First-principles data

## Hf0.5Zr0.5O2:Gd (Pca2₁, 6.25% cation-site substitution, 1.56% of O sites vacant for charge balance), εxx = εyy = +1% referred to the polar phase's (001) plane, this phase's own lowest-energy orientation, one SQS realization, Hf15Zr15Gd2O63
r2SCAN+rVV10 results
remark: not checked against measurements
ΔE relative to the polar Pca2_1 film: -5.4 meV per formula unit

## tetragonal (P42/nmc) phase of Hf0.5Zr0.5O2 doped with Y on 6.25% of cation sites, with 1.56% of the O sites vacant for charge compensation, εxx = εyy = +1% referred to the polar phase's (001) plane, this phase's own lowest-energy orientation, one SQS realization, Hf15Zr15Y2O63
r2SCAN+rVV10 results
remark: this method missed its lab check; the tetragonal cell is distorted, and is tetragonal only on average
ΔE relative to the polar Pca2_1 film: 31.3 meV per formula unit

## Pca2₁ ZrO2 with 6.25% Ge on the cation sites, εxx = εyy = -2% referred to the polar phase's (001) plane, this phase's own lowest-energy orientation, one SQS realization, Zr30Ge2O64
LDA results
remark: not checked against measurements
ΔE relative to the polar Pca2_1 film: -14.2 meV per formula unit

## HfO2:Ca (Pca2₁, 3.12% cation-site substitution, 1.56% of O sites vacant for charge balance), εxx = εyy = 0% referred to the polar phase's (111) plane, this phase's own lowest-energy orientation, one SQS realization, Hf31CaO63
HSE06 on r2SCAN+rVV10 geometries results
remark: not checked against measurements
ΔE relative to the polar Pca2_1 film: 0.0 meV per formula unit

## tetragonal (P42/nmc) phase of Hf0.5Zr0.5O2 doped with Sc on 6.25% of cation sites, with 1.56% of the O sites vacant for charge compensation, εxx = εyy = 0% referred to the polar phase's (111) plane, this phase's own lowest-energy orientation, one SQS realization, Hf15Zr15Sc2O63
HSE06 on r2SCAN+rVV10 geometries results
remark: the same calculation in r2SCAN+rVV10 missed its lab check
ΔE relative to the polar Pca2_1 film: 37.5 meV per formula unit

## P21/c monoclinic phase of ZrO2 with Ba dopants at 3.12% of cation sites and charge-neutralizing O vacancies at 1.56% of sites, εxx = εyy = +3% referred to the polar phase's (001) plane, this phase's own lowest-energy orientation, one SQS realization, Zr31BaO63
HSE06 on r2SCAN+rVV10 geometries results
remark: not checked against measurements
ΔE relative to the polar Pca2_1 film: -104.0 meV per formula unit

## ZrO2 in the tetragonal P42/nmc phase with 6.25% titanium substitution on the cation sublattice, εxx = εyy = +3% referred to the polar phase's (111) plane, this phase's own lowest-energy orientation, one SQS realization, Zr30Ti2O64
r2SCAN+rVV10 results
remark: this method missed its lab check; the polar phase is strongly distorted; the tetragonal cell is distorted, and is tetragonal only on average
ΔE relative to the polar Pca2_1 film: -6.5 meV per formula unit

## monoclinic (P21/c) ZrO2 with Sc on 6.25% of the cation sites and compensating vacancies on 1.56% of the O sites, clamped to the polar phase's (001) plane at -3% biaxial strain, in its own lowest orientation, one quasi-random Zr30Sc2O63 cell
r2SCAN+rVV10 results
remark: not checked against measurements
ΔE relative to the polar Pca2_1 film: -24.2 meV per formula unit

## monoclinic (P21/c) ZrO2 with Al on 6.25% of the cation sites and compensating vacancies on 1.56% of the O sites, clamped to the polar phase's (001) plane at -2% biaxial strain, in its own lowest orientation, one quasi-random Zr30Al2O63 cell
LDA results
remark: not checked against measurements
ΔE relative to the polar Pca2_1 film: -17.9 meV per formula unit

## antipolar orthorhombic (Pbca) ZrO2 with Sr on 3.12% of the cation sites and compensating vacancies on 1.56% of the O sites, clamped to the polar phase's (111) plane at +1% biaxial strain, in its own lowest orientation, one quasi-random Zr31SrO63 cell
r²SCAN results
remark: not checked against measurements
ΔE relative to the polar Pca2_1 film: -4.4 meV per formula unit

## Pbcn Hf0.5Zr0.5O2, εxx = εyy = -3% referred to the polar phase's (001) plane, this phase's own lowest-energy orientation, one SQS realization, Hf16Zr16O64
r²SCAN results
remark: not checked against measurements
ΔE relative to the polar Pca2_1 film: -22.7 meV per formula unit

## monoclinic HfO2 (P21/c), in-plane lattice fixed to the polar phase's (011) plane at -3% biaxial strain, most stable orientation of this phase
PBEsol results
remark: not checked against measurements
ΔE relative to the polar Pca2_1 film: -106.5 meV per formula unit

## tetragonal (P42/nmc) ZrO2 with Ca on 3.12% of the cation sites and compensating vacancies on 1.56% of the O sites, clamped to the polar phase's (111) plane at -1% biaxial strain, in its own lowest orientation, one quasi-random Zr31CaO63 cell
r2SCAN+rVV10 results
remark: this method missed its lab check
ΔE relative to the polar Pca2_1 film: 7.2 meV per formula unit

## orthorhombic antipolar Hf0.5Zr0.5O2 (space group No. 61, Pbca) containing titanium on 6.25% of its cation sites, εxx = εyy = +1% referred to the polar phase's (001) plane, this phase's own lowest-energy orientation, one SQS realization, Hf15Zr15Ti2O64
LDA results
remark: not checked against measurements
ΔE relative to the polar Pca2_1 film: -16.7 meV per formula unit

## antipolar orthorhombic (Pbca) HfO2 with uncompensated vacancies on 3.12% of the O sites, clamped to the polar phase's (111) plane at -2% biaxial strain, in its own lowest orientation, Hf32O62 cell
HSE06 on r2SCAN+rVV10 geometries results
remark: not checked against measurements
ΔE relative to the polar Pca2_1 film: -22.1 meV per formula unit

## tetragonal (P42/nmc) phase of Hf0.5Zr0.5O2 doped with Ca on 3.12% of cation sites, with 1.56% of the O sites vacant for charge compensation, εxx = εyy = 0% referred to the polar phase's (001) plane, this phase's own lowest-energy orientation, one SQS realization, Zr16Hf15CaO63
r2SCAN+rVV10 results
remark: this method missed its lab check
ΔE relative to the polar Pca2_1 film: 42.2 meV per formula unit

## monoclinic (P21/c) ZrO2 with Mg on 3.12% of the cation sites and compensating vacancies on 1.56% of the O sites, clamped to the polar phase's (001) plane at -2% biaxial strain, in its own lowest orientation, one quasi-random Zr31MgO63 cell
LDA results
remark: not checked against measurements
ΔE relative to the polar Pca2_1 film: -24.3 meV per formula unit

## monoclinic (P21/c) HfO2 with Ti on 6.25% of the cation sites, clamped to the polar phase's (111) plane at -1% biaxial strain, in its own lowest orientation, one quasi-random Hf30Ti2O64 cell
PBEsol results
remark: not checked against measurements; the monoclinic phase is strongly distorted
ΔE relative to the polar Pca2_1 film: 6.6 meV per formula unit

## tetragonal (P42/nmc) Hf0.5Zr0.5O2 with Si on 6.25% of the cation sites, clamped to the polar phase's (001) plane at -3% biaxial strain, in its own lowest orientation, one quasi-random Hf15Zr15Si2O64 cell
PBEsol results
remark: the same calculation in r2SCAN+rVV10 missed its lab check; the tetragonal cell is distorted, and is tetragonal only on average
ΔE relative to the polar Pca2_1 film: -48.2 meV per formula unit

## tetragonal (P42/nmc) phase of HfO2 doped with Al on 6.25% of cation sites, with 1.56% of the O sites vacant for charge compensation, εxx = εyy = +2% referred to the polar phase's (001) plane, this phase's own lowest-energy orientation, one SQS realization, Hf30Al2O63
r2SCAN+rVV10 results
remark: this method missed its lab check; the tetragonal cell is distorted, and is tetragonal only on average
ΔE relative to the polar Pca2_1 film: 21.6 meV per formula unit

## non-polar orthorhombic (Pbcn) HfO2 with uncompensated vacancies on 1.56% of the O sites, Hf32O63 cell, energetically most favorable orientation of this phase when held to the polar phase's (001) plane at -2% equibiaxial strain
r²SCAN results
remark: not checked against measurements
ΔE relative to the polar Pca2_1 film: 3.1 meV per formula unit

## antipolar Pbca phase of HfO2 with Mg substituted on 3.12% of the cation sites and 1.56% of the O sites vacant for charge compensation, εxx = εyy = 0% referred to the polar phase's (001) plane, this phase's own lowest-energy orientation, one SQS realization, Hf31MgO63
HSE06 on r2SCAN+rVV10 geometries results
remark: not checked against measurements
ΔE relative to the polar Pca2_1 film: -11.2 meV per formula unit

## antipolar Pbca phase of Hf0.5Zr0.5O2 with Mg substituted on 3.12% of the cation sites and 1.56% of the O sites vacant for charge compensation, εxx = εyy = +1% referred to the polar phase's (111) plane, this phase's own lowest-energy orientation, one SQS realization, Zr16Hf15MgO63
HSE06 on r2SCAN+rVV10 geometries results
remark: not checked against measurements
ΔE relative to the polar Pca2_1 film: -1.6 meV per formula unit

## monoclinic (P21/c) Hf0.5Zr0.5O2 with Al on 6.25% of the cation sites and compensating vacancies on 1.56% of the O sites, clamped to the polar phase's (001) plane at -3% biaxial strain, in its own lowest orientation, one quasi-random Hf15Zr15Al2O63 cell
LDA results
remark: not checked against measurements
ΔE relative to the polar Pca2_1 film: -28.4 meV per formula unit